Calculated properties

Al2 Cu3 Ni1 Zr2 [P3m1] by r²SCAN → plasma frequency ω_p 2.97 eV, root mean square (RMS) electron velocity on the Fermi surface 3.84 ×10⁵ m/s, electrical resistivity times electron MFP 23.0 ×10⁻¹⁶ Ω m², smallest intraband plasma frequency 1.78 eV, maximum plasma frequency 3.42 eV, ρ × λ (best axis) 18.1 ×10⁻¹⁶ Ω m²